Computed values

(001) Cu2Sb-type manganese aluminum germanide surface (P4/nmm), 17.5 Å thin film
functional: GGA-PBE
work function φ: 4.59 eV